BiCm₃O₇ in Cmcm; r²SCAN; enthalpy of formation -2.77 eV atom⁻¹
RhW₃Ta₄ in Pmmm; r²SCAN; enthalpy of formation -0.22 eV atom⁻¹
W₄BaO₁₂ in Im3̄m; r2SCAN+U; enthalpy of formation -2.32 eV atom⁻¹
La2Zn2Si in C2/m; r²SCAN; enthalpy of formation -0.54 eV atom⁻¹
AlPd₁₂Y₃ in P4/mmm; r²SCAN; enthalpy of formation -0.81 eV atom⁻¹
MnSmTeO₆ in Cc; r2SCAN+U; enthalpy of formation -2.26 eV atom⁻¹
Cu₂Li₃Ge₂ in R3̄m; r²SCAN; enthalpy of formation -0.28 eV atom⁻¹
CsBaFe3F12 in C2/c; r2SCAN+U; enthalpy of formation -3.01 eV atom⁻¹
Pd₃BaP in P4/nmm; r²SCAN; enthalpy of formation -0.81 eV atom⁻¹
BiNiZr in Pmma; r2SCAN+rVV10; enthalpy of formation -0.41 eV atom⁻¹
TaCrYO₆ in P3̄1c; r2SCAN+U; enthalpy of formation -3.05 eV atom⁻¹
PbRb₂Te₃O₁₂ in R3̄m; r²SCAN; enthalpy of formation -1.28 eV atom⁻¹
IrK₄O₆ in R3̄c; r²SCAN; enthalpy of formation -1.28 eV atom⁻¹
GaPtIrMn in I4̄m2; r²SCAN; enthalpy of formation -0.61 eV atom⁻¹
EuGeRuO₆ in P312; r²SCAN; enthalpy of formation -1.96 eV atom⁻¹
V₃TeI₄Cl₃ in Cm; r2SCAN+U+rVV10; enthalpy of formation -0.84 eV atom⁻¹
Au₂Pd₂Sc₃ in C2/m; r²SCAN; enthalpy of formation -0.80 eV atom⁻¹
ULa₃Rb₃Se₈ in R3̄m; r2SCAN+rVV10; enthalpy of formation -1.96 eV atom⁻¹
Y4Cu3Ga in R-3m; r²SCAN; enthalpy of formation -0.33 eV atom⁻¹
RhTiGe in Pnma; r²SCAN; enthalpy of formation -0.82 eV atom⁻¹
IrTe5 in C2/m; r2SCAN+rVV10; enthalpy of formation -0.12 eV atom⁻¹
MoCs₂I₅Br in I4mm; r2SCAN+U+rVV10; enthalpy of formation -1.07 eV atom⁻¹
SnU₂Tl₂Se₆ in C2/m; r2SCAN+rVV10; enthalpy of formation -1.04 eV atom⁻¹
Cu₂Rh₂Ni₇ in P1̄; r²SCAN; enthalpy of formation 0.04 eV atom⁻¹